[r2SCAN] Zr6B2CS3 (space group C2/m): orbital-resolved DOS at EF for Zr 4d (eV⁻¹ per Zr atom) = 0.54, orbital-resolved DOS at EF for B 2p (eV⁻¹ per B atom) = 0.14, orbital-resolved DOS at EF for C 2p (eV⁻¹ per C atom) = 0.071, orbital-resolved DOS at EF for S 3p (eV⁻¹ per S atom) = 0.10
[r2SCAN] WFe2Ni (space group I-4m2): orbital-resolved DOS at EF for W 5d (eV⁻¹ per W atom) = 0.46, orbital-resolved DOS at EF for Fe 3d (eV⁻¹ per Fe atom) = 0.65, orbital-resolved DOS at EF for Ni 3d (eV⁻¹ per Ni atom) = 0.29
[r2SCAN] BaMg4Au (space group Pmma): orbital-resolved DOS at EF for Ba 5d (eV⁻¹ per Ba atom) = 1.27, orbital-resolved DOS at EF for Au 5d (eV⁻¹ per Au atom) = 0.046
[r²SCAN+rVV10] Ni2CrTe3 (space group P21/m): orbital-resolved DOS at EF for Ni 3d (eV⁻¹ per Ni atom) = 0.52, orbital-resolved DOS at EF for Cr 3d (eV⁻¹ per Cr atom) = 0.38, orbital-resolved DOS at EF for Te 5s (eV⁻¹ per Te atom) = 0.008, orbital-resolved DOS at EF for Te 5p (eV⁻¹ per Te atom) = 0.31